an ordinary As-As bond with 2 additional hydrogen atoms close to the interface between an Al<sub>2</sub>O<sub>3</sub> overlayer and As-terminated In<sub>0.5</sub>Ga<sub>0.5</sub>As(001) (1.2 Å from interface 2 on the In<sub>0.5</sub>Ga<sub>0.5</sub>As side, bottom As-terminated In<sub>0.5</sub>Ga<sub>0.5</sub>As(001) surface in contact with Al<sub>2</sub>O<sub>3</sub>) was studied in r2SCAN meta-GGA (remark: one site in one model; this method missed its lab check), where its As-H bond length (charge state 0) equals 1.515 Å, its harmonic As-H stretch wavenumber (charge state 0) equals 2178 cm-1, its anharmonic As-H stretch wavenumber (charge state 0) equals 2107 cm-1, its harmonic As-D stretch wavenumber (charge state 0) equals 1551 cm-1 and its anharmonic As-D stretch wavenumber (charge state 0) equals 1515 cm-1.